r2SCAN gives Mg3SnO [Pm-3m] a volume of 16 Å³ per atom.
r2SCAN-L gives Cs2NbF4 [I4/mmm] a formation energy of -2.4 eV per atom.
PBEsol gives ZnFeSb [P4/nmm] (remark: without LO-TO splitting) a highest zone-center phonon frequency of 263 cm⁻¹.
PBEsol gives SrZrF6 [Cmme] (lattice fixed to that of BaZrF6) (remark: without LO-TO splitting) a highest zone-center phonon frequency of 517 cm⁻¹.
PBEsol predicts that CrB-type VB (biaxial ε∥ = -1.2%, (100) plane) has a density of states within about 0.2 eV of the Fermi level of 0.293 states/eV per atom, a mean Fermi velocity of 4.073 10⁵ m/s, an energy relative to the unstrained cell of 5.356 meV/atom and a mean in-plane stress, positive in tension of -8.253 GPa.
HSE06 gives MgZn2S3 [P3m1] (biaxial ε∥ = +1%, (0001) plane) a calculated smallest direct gap of 3.350 eV.
HSE06 gives LaRhTe [F-43m] a mean electron effective mass of 0.31 electron masses.
OFR2 predicts that Hg3ZnSeSTe2 [Amm2] has a formation energy of -0.3 eV per atom.
PBEsol predicts that Ti2ZrN3 [I4/mmm] (lattice fixed to that of Ti2NbN3) has a density of states within about 0.2 eV of the Fermi level of 0.356 states/eV per atom.
HSE06 gives MgTa2O6 [Amm2] (remark: doubtful) a mean electron effective mass of 1.49 electron masses.
LDA gives AsTe2 [P-3m1] a density of states within about 0.2 eV of the Fermi level of 0.617 states/eV per atom and a mean Fermi velocity of 10.02 10⁵ m/s.
PBEsol gives In3GaAl2Sb6 [Pmm2] a volume of 32 Å³ per atom.
r2SCAN gives ZrVAs2 [P6_3mc] (remark: not the ground state) a volume of 19 Å³ per atom.
PET-OMAD-S (machine-learned potential) gives Sr2Ca2Cd2P2BiSb [Cm] a volume of 28 Å³ per atom.
r2SCAN predicts that IrCu [P4/nmm] has a density of 16.31 g/cm³, a mean distance to the nearest neighbour of 2.567 Å, a lattice constant a of 2.726 Å, a lattice constant c of 7.010 Å and a mean distance from the Ir site to its 12 nearest neighbours of 2.672 Å.
SevenNet-0+D3(BJ) (machine-learned potential) predicts that SrCuO6I [P312] has a bulk modulus of 85 GPa.